Simulation summary

When the gas-phase reaction AlF3(NH2Me) → AlF3 + MeNH2 is calculated with CCSD(T)//PBE0-D3(BJ), the DH_298 (bond dissociation enthalpy) is 178.8 kJ mol⁻¹.